DFT results

crystal; space group; case; method; result; observed
Bi8Se3(0001) surface; R-3m; -; rev-vdW-DF2; surface energy 0.3 J/m^2; -
CaGeN; R-3m; elements: metals; DFT-r2SCAN; ΔE for the lowest-energy site swap of two unlike atoms 4.26 eV; -
Ag2InGaO4; P-3m1; neutral O vacancy, O-rich; DFT-r2SCAN; E_form 3.4 eV; -
FeNi; Fd-3m; -; DFT-r2SCAN; magnetic moment per atom 1.8 μB per atom; Fe0.5Ni0.5 (alloy, Fm-3m): saturation moment per atom 1.56 μB (single crystal, 300 K, disordered, volume magnetization)
LiCuIn2Te4; I-4; -; HSEsol; magnetic moment per atom 0.0 μB per atom; -
Ta2V3C4(31-2) surface; C2/m; -; DFT-r2SCAN; vacuum work function 4.0 eV; -
tristrontium aluminate (Sr3Al2O6); R-3m; -; DFT-HSE06; calculated direct band gap 4.93 eV; Sr3Al2O6 (Pa-3): band gap 6.3 eV
Sr4Zn3Ge; Pmm2; -; DFT-r2SCAN; magnetic moment per atom 0.0 μB per atom; -
LiV2O4; Fd-3m; -; DFT-r2SCAN; E_f -2.6 eV atom⁻¹; -
Zr7N8; Fm-3m; -; DFT-r2SCAN; volume 13 Å³/atom; -
Li2NiMn(PO4)2; P21/m; -; r2SCAN+U; volume 10 Å³/atom; -
KMgAs; P4/nmm; (001) surface; HSE06, as a correction to r2SCAN+rVV10; "ionization energy (HSE06) 2.29 eV; E_vac − E_C (HSE06) 0.25 eV"; -